Calculated properties

Crystal, Symmetry, Case, Theory, Remark, Result
MoV2HfO6, No. 146, -, r2SCAN, doubtful, largest on-site spin moment 2.003 Bohr magnetons
Cs4TeSeS4, Cm, -, HSE06, -, atomic volume 37 Å^3/atom
BeCsBr3, No. 36, -, r2SCAN, -, ε(0) 6
CdZn2O3, No. 71, -, r2SCAN, -, D_calc 6.442 g/cc; cell length a 2.983 angstrom
Al2ZnSe3Te, No. 1, -, PBEsol, -, "relative permittivity ε_r (electronic contribution, averaged over directions) 7.148; n_avg (long-wavelength limit, mean over directions) 2.674"
Ni3MnS4, No. 215, -, HSE06, -, bulk modulus B 76 GPa
Ni2PtMnN, No. 123, -, PBEsol+DMFT, -, maximum long-time d-shell magnetic moment in the paramagnetic phase 3.367 Bohr magnetons; maximum equal-time d-shell moment 3.568 Bohr magnetons
Zn2Au2MgBa, No. 164, on the lattice of BaMgAu2Al2, PBEsol, -, phonon-limited in-plane resistivity ρ_ab at room temperature 14.88 μΩ-cm; EPC constant λ 0.523; conduction-electron mean free path at room temperature 6.640 nm
Li2HOCl, No. 99, -, HSE06+D3(BJ), -, conduction-band effective mass 0.50 m0
Zr2TaIr, P42/mmc, -, r2SCAN, -, electronic DOS in a window of about ±0.2 eV centered on the Fermi energy 0.884 states/eV per atom
ordered MgS0.5Te0.5, No. 156, at 1 GPa, r2SCAN, -, theoretical lowest direct bandgap 2.160 eV
AlGe2Sb, No. 122, on the lattice of GaGe2Sb, HSE06, -, theoretical lowest direct bandgap 0.947 eV
SnGe2Sb2Te6, No. 160, at 4 GPa, HSE06, -, theoretical energy gap 0.0 eV
La2BaS4, No. 227, -, r2SCAN, -, E_f -2.4 eV per atom
ordered Ga0.5Al0.5BP2, No. 6, -, r2SCAN, -, E_f -0.3 eV per atom
Cu2LiSi, No. 225, -, PET-OMAD-S (machine-learned potential), -, longitudinal wave speed c_L in a polycrystal 5.457 km/s; polycrystalline transverse sound velocity 2.915 km/s; Debye temperature from elastic wave velocities 430.0 K
RuMg2H6, No. 225, -, HSE06, -, theoretical lowest direct bandgap 4.419 eV
Ba2CaTe3, P-3m1, -, SCAN+rVV10, -, atomic volume 39 Å^3/atom
AuPd2Al4, Cmmm, -, PET-OMat-S (machine-learned potential), -, polycrystalline shear modulus in the Voigt-Reuss-Hill approximation 46.38 GPa; Hill-averaged Young's modulus 124.3 GPa; Poisson's ratio (Hill) 0.341; longitudinal wave speed c_L in a polycrystal 5.041 km/s; polycrystalline transverse sound velocity 2.479 km/s; Debye temperature from elastic wave velocities 327.0 K
ZnNiCoGe, No. 119, -, PBEsol, -, lowest optical-branch frequency at the BZ center (negative for an imaginary mode) 113.5 cm-1
ordered LiSe0.75S0.25, No. 156, +5.4% shear strain between [0001] and [11-20], PBEsol, -, lowest optical-branch frequency at the BZ center (negative for an imaginary mode) 18.31 cm-1
Ta2SrBa3O9, No. 164, -, PBEsol, -, "lowest optical-branch frequency at the BZ center (negative for an imaginary mode) -109.9 cm-1; relative permittivity ε_r (electronic contribution, averaged over directions) 4.445; n_avg (long-wavelength limit, mean over directions) 2.108; optical birefringence (extraordinary minus ordinary) -0.076"
ordered Cd0.8Zn0.2S0.2Te0.8, No. 8, -, MACE-MPA-0 (machine-learned potential), -, bulk modulus B 39 GPa
Al6PAs4Sb, P3m1, -, r2SCAN, -, conduction-band effective mass 0.39 m0
TiMoSiGe3, No. 5, -, HSE06, -, bulk modulus B 155 GPa
AlNiTi4, No. 97, -, MACE-MPA-0 (machine-learned potential), without LO-TO splitting, highest optical phonon frequency at Γ 379 cm-1
PdRbKO2, No. 12, -, HSE06, doubtful: it includes the strain energy of another functional's geometry, ΔE_mix vs. Immm Rb2PdO2 and Immm K2PdO2 4.613 meV atom⁻¹
AlIrRuHf, No. 216, -1% uniaxial strain along [111], HSEsol, -, theoretical lowest direct bandgap 0.590 eV; ΔE vs. the undeformed cell 1.806 meV atom⁻¹; applied uniaxial stress (σ > 0 for tension) -3.856 GPa
Zr2HfN, No. 71, -, optPBE-vdW, -, E_f -1.0 eV per atom
CsH2I, Pmmn, "+2.4% biaxial strain in the (001) plane, other dimensions held", WC, -, theoretical lowest direct bandgap 4.452 eV
HfBa2Se4, No. 139, -, r2SCAN, -, atomic volume 31 Å^3/atom
TlPdMg4, No. 97, -, WC, -, electronic DOS in a window of about ±0.2 eV centered on the Fermi energy 0.363 states/eV per atom